{"compound": "CuAl3As2Se2", "space_group": "P-4m2", "method": "r2SCAN", "VBM shift per unit temperature at 300 K excluding lattice expansion [meV/K]": 0.06, "ZPR_v at fixed lattice constants [meV]": 26, "VBM renormalization at 300 K without thermal expansion [meV]": 34}
{"compound": "Cu2HgSiS4", "space_group": "I-42m", "method": "r2SCAN", "VBM shift per unit temperature at 300 K excluding lattice expansion [meV/K]": 0.08, "ZPR_v at fixed lattice constants [meV]": 29, "VBM renormalization at 300 K without thermal expansion [meV]": 45}
{"compound": "TlDyP2Se6", "space_group": "P2_1", "method": "r2SCAN", "fixed-lattice dE_CBM/dT at 300 K [meV/K]": -0.41, "zero-point shift ΔE_CBM excluding lattice expansion [meV]": -63, "electron–phonon renormalisation of the conduction band minimum at 300 K with fixed lattice parameters [meV]": -153}
{"compound": "rock-salt CdS", "method": "r2SCAN", "VBM shift per unit temperature at 300 K excluding lattice expansion [meV/K]": 0.14, "ZPR_v at fixed lattice constants [meV]": 56, "VBM renormalization at 300 K without thermal expansion [meV]": 79}